DFT results

At the r2SCAN with HSE06 band edges level, P substituting for O (P_O) in Y3Al5O12 garnet (remark: an unsure finite-size correction; the host's gap may be too narrow; this method missed its lab check) shows a (+5/+3) charge transition level above the VBM of 2.44 eV, a (+5/+3) charge transition level below the CBM of 3.82 eV, a (+3/+1) charge transition level above the VBM of 2.96 eV and a (+3/+1) charge transition level below the CBM of 3.29 eV. According to r2SCAN+rVV10, the band of the rock of CH2 bonded to C and N (mixed with the rock of CH3 bonded to C; the lower in wavenumber of 2 such; one mode per cell) at the reacting site after the step N-H* + Hf(NEtMe)4 → N-Hf(NEtMe)3* + HNEtMe on α-cristobalite SiO2(101) surface with 4.9 NH2/nm² (1.6 nm² surface cell) (remark: one of several forms of this termination; the product may have lower forms) has a relative contribution of the named vibration to the band of 44 %. At the r2SCAN level, Sr substituting for Sn (Sr_Sn) in inverse spinel Zn2SnO4 in P4122 shows a Bader charge of the Sr atom in charge state 0 of 1.54 e and a Bader charge of the Sr atom in charge state -2 of 1.54 e. At the optB88-vdW//rev-vdW-DF2 level, the reaction Ru(MeCp)2(g) → Ru(s) + 17/2 C(s) + 7/2 CH4(g) (remark: this method missed its lab check, putting depositions too far uphill) shows a reaction energy from total electronic energies of -4.69 eV, a reaction free energy at 200 °C with each gas at 1 bar of -6.21 eV, a reaction free energy at 300 °C with each gas at 1 bar of -6.49 eV and a reaction free energy at 400 °C with each gas at 1 bar of -6.76 eV. At the PBEsol level, H diffusion along the Σ9 (114)[1-10] symmetric tilt grain boundary in bcc Mo (remark: the same calculation in r2SCAN missed its lab check) shows a solute segregation energy from the preferred site in bulk molybdenum (negative for binding) of -0.97 eV. At the a collision-limit estimate on ωB97M-V//PBE0-D3(BJ) level, the gas-phase reaction ZrCp2(OtBu)2 → ZrCp2(OtBu) + OtBu (remark: not checked against measurements) shows a log10 of the upper limit to the high-pressure-limit rate constant (s⁻¹) at 200 °C of -23.4, a log10 of the upper limit to the high-pressure-limit rate constant (s⁻¹) at 300 °C of -15.7 and a log10 of the upper limit to the high-pressure-limit rate constant (s⁻¹) at 400 °C of -10.2. At the r2SCAN+rVV10 in VASP level, adsorption system of O3 on hydroxylated Y2O3(111) (bixbyite), 3.1 bridging OH nm^-2 (coverage 0.52 × 10¹⁴ cm⁻², molecular state) (remark: not checked against measurements; the gap nearly closes, so it's sensitive to the cell and method) shows an energy of adsorption, negative when adsorption is favorable of -1.53 eV. At the RPBE + Boltzmann transport with electron-phonon scattering level, B2 TiBe (remark: the same calculation in r2SCAN missed its lab check on Hall coefficients for a constant mean free path) shows an ordinary Hall coefficient R0 in the weak-field limit at 295 K (negative for electron-like carriers) of 14.0 ×10⁻¹⁰ m³/C and a phonon-limited Hall mobility μH at 295 K of 58 cm²/(V s). At the rev-vdW-DF2//r2SCAN+rVV10 level, the etch step SF4(g) → F (on 1 Ga) + SF3 (on 1 O) (SF4 breaking its S-F bond) on amorphous InGaZnO4 with no adsorbates or capping groups (cell area 1.16 nm²) (remark: not checked against measurements; one patch of a glass that a learned potential made) shows an energy change on adsorption of the intact reactant (negative if bound) of -0.46 eV and an E(product) − E(separated reactants) of -1.40 eV. According to r2SCAN+rVV10, the nonpolar orthorhombic Pbcn polymorph of HfO2 at cation fractions of 12.5% Al and 12.5% Nb (0 GPa, Hf24Al4Nb4O64 quasirandom supercell, single configuration) has an average Bader charge of Al of 2.60 e, an average Bader charge of Hf of 2.73 e, an average Bader charge of Nb of 2.89 e and an average Bader charge of O of -1.37 e. According to ωB97M-V/SMD//B3LYP-D4, the first transition state in the aqueous cleavage of the Si-O bond of Si(OH)2-O in the ring Si(OH)2O(Si(OH)2O)2 (a cluster model of strained SiO2) by HF (3 further explicit waters, etchant at 1 mol/L, associative path; at this point: Si-F forms and H transfer) has a Wiberg bond index of the Si–O bond to the leaving group of 0.68, an IAO atomic charge at the Si centre of 1.91 e, a q_IAO(leaving O) of -1.02 e and a WBI(Si–F, forming) of 0.24. According to HISS + one-dimensional multiphonon theory with HSE06 coupling, an interstitial Sc atom (Sc_i) in diamond cubic Si (net magnetization 1 μB (q = +2), 2 μB (q = +1)) (remark: the spin is unsure; from an extrapolated curve; other routes probably dominate; such values missed their lab check badly, and real capture can be far faster) has an electron trapping cross-section at 300 K, direct multiphonon mechanism, trap charge +2 before capture of 3.6e-23 cm². At the PBE0-D3(BJ)//ωB97M-V level, the gas-phase reaction ZnI2 + H2O → ZnI(OH) + HI (remark: not checked against measurements; the saddle lies below the separated products; the barrier from the reactants' complex may be much higher) shows a ΔH^‡ at 298 K for one step, referenced to isolated reactants of 85.3 kJ/mol. According to r2SCAN+rVV10, initially clean W(110) after adsorption of 28.3 H atoms per nm² (0.85 nm² supercell) (remark: from a provisional projection) has an arithmetic mean of the H-W ICOHP over added H atoms bonded to 2 W of -2.07 eV and an ICOBI-derived mean bond order of H–W bonds formed by added H having 2 W in the first coordination shell of 0.29. At the PBEsol level, wurtzite GaN containing 33.3 at.% gadolinium relative to total cations ((0001) thin film under +2% biaxial strain, one quasirandom Ga32Gd16N48 supercell, monodomain state) (remark: not checked against measurements) shows a stiffness tensor element c11 of 206 GPa, a stiffness tensor element c12 of 106 GPa, a stiffness tensor element c13 of 103 GPa, a stiffness tensor element c33 of 196 GPa and a stiffness tensor element c44 of 64 GPa. According to HSE06 on r2SCAN geometries, an In atom (bonded to 6 O at 2.09 to 2.29 Å) in amorphous In-Ga-Zn oxide (In:Ga:Zn = 1:4:1) (defect-free, quenched sample 2) (remark: such values missed their lab check, which had only other elements; a learned potential made the glass) has a QCC C_Q for In-115 of -191 MHz. According to transition-state theory on HSE06-D3(BJ)//r2SCAN+rVV10 (no better than guessing on published processes), the initial uptake of BCl3 with no inhibitor on Si(100)-(2×1) with Cl-Si-Si-Cl dimers versus OH-terminated amorphous SiO2 (4.1 groups/nm²) (precursor gas at 10 Pa) (remark: r2SCAN+rVV10 missed its lab check on sticking probabilities; first steps on ideal surfaces, not a film's selectivity; one patch of a glass that a learned potential made; the limits are for a further step that takes 1 s or no time; the slab has a lower form; this approach missed its lab check on selectivity) has a lower limit on log10 of the uptake rate on Cl-terminated Si normalized to that on SiO2 at 400 °C of -28.7, a lower limit on log10 of the uptake rate on Cl-terminated Si normalized to that on SiO2 at 500 °C of -26.6, a lower limit on log10 of the uptake rate on Cl-terminated Si normalized to that on SiO2 at 600 °C of -24.9, an upper-bound log10 relative uptake rate on Cl-passivated Si with respect to SiO2 at 400 °C of -24.8, an upper-bound log10 relative uptake rate on Cl-passivated Si with respect to SiO2 at 500 °C of -21.7 and an upper-bound log10 relative uptake rate on Cl-passivated Si with respect to SiO2 at 600 °C of -19.3. According to ωB97M-V//ωB97X-D3(BJ), the pre-reaction complex of the gas-phase protolysis GaF3 + HI → GaF2I + HF (multiplicity: singlet) (remark: not checked against measurements) has a H − H(separated reactants) at 298 K of -43.8 kJ/mol. At the r2SCAN+rVV10 level, Sn on Se's site in wurtzite CdSe in P63mc shows a Bader charge of the Sn atom in charge state +4 of 0.92 e, a Bader charge of the Sn atom in charge state +2 of 0.70 e, a Bader charge of the Sn atom in charge state +1 of 0.01 e, a Bader charge of the Sn atom in charge state 0 of -0.12 e and a Bader charge of the Sn atom in charge state -1 of -0.21 e. According to r2SCAN, an O atom (bonded to 3 In and 1 Ga; 3.63 Å from the defect) at interstitial H (charge -1; as a hydroxyl; nearest metals In at 2.6 Å, In at 2.7 Å, Ga at 2.9 Å, Ga at 3.0 Å and Ga at 3.2 Å) in amorphous In-Ga oxide (In:Ga = 1:2) (remark: not checked against measurements; a learned potential made the glass; metals trap two of the electrons, and in HSE06 such forms are almost never as stable as charge +1; includes a lasting rearrangement of the glass; without the cell's charged background, about 0.2 eV higher per unit of positive charge; with the core hole its sign may differ) has an initial-state O 1s core-level shift (CLS) from the mean O binding energy in the defect-free film of 0.27 eV and a change in the atom's initial-state O 1s binding energy on introducing the defect of -0.03 eV. According to transition-state theory on ωB97M-V//r2SCAN+rVV10, the reaction O-H* + Ta(NMe2)5 → O-Ta(NMe2)4* + HNMe2 (first ligand exchange) on amorphous HfO2 with a surface OH concentration of 6.7 per nm² (1.19 nm² supercell) (remark: r2SCAN+rVV10 missed its lab check on barriers; a barrierless path may exist; a more strongly bound state lies off this path; one patch of a glass that a learned potential made) has a common logarithm of the rate constant in s⁻¹ for the adsorbed reactant to cross the barrier at 100 °C of 10.3, a common logarithm of the rate constant in s⁻¹ for the adsorbed reactant to cross the barrier at 200 °C of 10.6, a common logarithm of the rate constant in s⁻¹ for the adsorbed reactant to cross the barrier at 300 °C of 10.8 and a common logarithm of the rate constant in s⁻¹ for the adsorbed reactant to cross the barrier at 400 °C of 10.9. At the ωB97X-D3(BJ) level, gaseous InH(NMe2) (name: (dimethylamido)hydridoindium) shows a center-to-ligand In-H separation of 1.755 Å, an In–N distance of 2.026 Å and a bond angle ∠(H–In–N) of 115 degrees. According to rev-vdW-DF2, a single Ru adatom on monolayer 1T-PtSe2 (unreacted with the surface) (remark: the same calculation in r2SCAN+rVV10 missed its lab check) has an atomic binding energy to the surface, referenced to the atom in vacuum (positive if bound) of 3.50 eV. According to ωB97M-V//ωB97X-D3(BJ), vapor-phase SiHCl insertion into a bond of SiH(CH3)3 producing CH3Si(CH3)2SiH2Cl (remark: this method missed its lab check on activation energies) has an enthalpy barrier at 298 K with respect to the free reactants on the singlet potential energy surface of -11.0 kJ/mol.